Calculated properties

(001) CaTiO3/CaHfO3 perovskite SL, 1/1 periodicity in cation planes, mechanically free, P21 space group, pseudocubic axes chosen so that a ≤ b
functional: PBEsol on r2SCAN+rVV10 geometries
remark: this method missed its lab check
optical permittivity along a: 5.07
optical permittivity along b: 5.11
optical permittivity along c: 5.16

perovskite SrZrO3 with 1 La and 1 K co-substituted on the Sr site in 8 formula units, min-energy config. found, stress = 0, SG Pm, axes a_pc ≤ b_pc ≤ c_pc
functional: PBEsol on r2SCAN+rVV10 geometries
remark: this method missed its lab check
optical permittivity along a: 4.69
optical permittivity along b: 4.70
optical permittivity along c: 4.72

perovskite cell of 8 SrTiO3 units with co-substitution of 1 Sr by Ca and 1 Ti by Hf, single SQS, zero stress, space group P1, pseudocubic axes with a ≤ b ≤ c
functional: PBEsol on r2SCAN+rVV10 geometries
remark: this method missed its lab check
optical permittivity along a: 5.82
optical permittivity along b: 5.87
optical permittivity along c: 5.76

(111) CaTiO3/CaZrO3 perovskite SL, P21/c structure, 3/1 cation layers per period, no external stress, a ≤ b ≤ c in pseudocubic notation
functional: PBEsol on r2SCAN+rVV10 geometries
remark: this method missed its lab check
optical permittivity along a: 5.80
optical permittivity along b: 5.82
optical permittivity along c: 5.82

(001) BaTiO3/BaSnO3 perovskite SL, 3 and 1 cation planes in turn, stress-free, space group Amm2, pseudocubic axes a ≤ b
functional: DFT-LDA
remark: the same calculation in PBEsol on the r2SCAN+rVV10 structure missed its lab check; its symmetry isn't settled
optical permittivity along a: 5.52
optical permittivity along b: 5.52
optical permittivity along c: 5.73

NaTaO3 perovskite, (110)-oriented film under -2% biaxial strain, Pnma phase, pseudocubic axes with a ≤ b
functional: PBEsol on r2SCAN+rVV10 geometries
remark: this method missed its lab check
optical permittivity along a: 5.28
optical permittivity along b: 5.28
optical permittivity along c: 5.24

Ba-doped SrTiO3 perovskite (4 Ba replacing Sr per 8 f.u.), one quasi-random cell, (111) film at -2% biaxial strain, space group C2/c, pseudocubic axes a ≤ b ≤ c
functional: DFT-LDA
remark: the same calculation in PBEsol on the r2SCAN+rVV10 structure missed its lab check; for one orientation of the dopants; its symmetry isn't settled
optical permittivity along a: 6.52
optical permittivity along b: 6.52
optical permittivity along c: 6.48

rutile cell of 16 TiO2 formula units in which sulfur replaces 1 of the oxygen atoms, stress-free, space group Fmm2, the ideal rutile cell's axes a ≤ b
functional: DFT-LDA
remark: the same calculation in PBEsol on the r2SCAN+rVV10 structure missed its lab check; the rutile cell can't hold a distortion that may lower it
optical permittivity along a: 7.63
optical permittivity along b: 7.63
optical permittivity along c: 9.45

Pb-doped Sr4Ti3O10 (Ruddlesden-Popper phase, 2 Sr replaced per 2 formula units), lowest-energy configuration located, stress-free cell, space-group symmetry P-1, ideal RP axes chosen with a ≤ b
functional: DFT-LDA
remark: the same calculation in PBEsol on the r2SCAN+rVV10 structure missed its lab check
optical permittivity along a: 6.45
optical permittivity along b: 6.33
optical permittivity along c: 6.22

anatase-phase TiO2 in which 2 In and 1 Mo replace Ti atoms in a cell of 16 formula units, most stable arrangement identified, C2 cell fully relaxed at 0 GPa, ideal anatase axis convention with a ≤ b
functional: PBEsol on r2SCAN+rVV10 geometries
remark: this method missed its lab check
optical permittivity along a: 6.45
optical permittivity along b: 6.45
optical permittivity along c: 5.94

Sn-doped SrHfO3 perovskite (6 Sn replacing Hf per 8 f.u.), one special quasirandom structure relaxed to zero stress, space group P-1, pseudocubic a ≤ b ≤ c
functional: PBEsol on r2SCAN+rVV10 geometries
remark: this method missed its lab check
optical permittivity along a: 4.36
optical permittivity along b: 4.38
optical permittivity along c: 4.36

(101)-oriented TiO2/GeO2 superlattice in the rutile structure, alternating blocks of 1 and 3 cation layers, unstressed cell, P21/c, crystallographic axes of ideal rutile
functional: PBEsol on r2SCAN+rVV10 geometries
remark: this method missed its lab check
optical permittivity along a: 5.10
optical permittivity along b: 5.12
optical permittivity along c: 5.51